Simulation summary

(101)-oriented α-cristobalite SiO2 with a single-silanol surface concentration of 4.9 × 10¹⁴ cm⁻², O atom (in C2H5OSb; bonded to C and Sb) of the adsorbed product of the step O-Sb(OEt)2* + H → O-Sb(OEt)* + EtOH (earlier: Sb(OEt)3 binds at O-H and loses OEt as EtOH), coverage 0.61 × 10¹⁴ cm⁻²
functional: r2SCAN+rVV10
remark: the product may have lower forms
O–C bond length: 1.43 Å
O–Sb bond length: 1.96 Å
height above the topmost non-hydrogen atom of the adsorbate-free surface: 2.3 Å

amorphous oxide with a metal composition of In:Ga:Zn = 1:1:2, random O atom, no defects
functional: r2SCAN with a full core hole
remark: such values missed their lab check; a learned potential made the glass
1σ spread of the O K-edge absorption centroid over 64 sites: 0.23 eV
center of gravity of the O K-edge absorption between 528 and 548 eV, averaged over the 5 sites with 2 Ga and 1 Zn nearest neighbors (1 eV broadening, calibrated against the experimental ZnO peak): 538.71 eV
center of gravity of the O K-edge absorption between 528 and 548 eV, averaged over the 3 sites with 1 Ga and 3 Zn nearest neighbors (1 eV broadening, calibrated against the experimental ZnO peak): 538.81 eV
centre of gravity of the oxygen K-edge absorption spectrum over 528–548 eV, with 1 eV broadening and calibration to the measured peak of ZnO, averaged across the 5 sites with 2 In, 1 Ga and 1 Zn as bonded neighbours: 538.54 eV
center of gravity of the O K-edge absorption between 528 and 548 eV, averaged over the 6 sites with 2 In and 2 Zn nearest neighbors (1 eV broadening, calibrated against the experimental ZnO peak): 538.51 eV